DFT results

Within HSE06, SnK2GeO4 (space group C2) is found to have a calculated energy gap of 3.52 eV.
the potassium lithium telluride KLiTe (space group P4/nmm) (-1.5% (001) biaxial strain) was studied in GW (G0W0 from PBE), where its calculated energy gap equals 3.92 eV.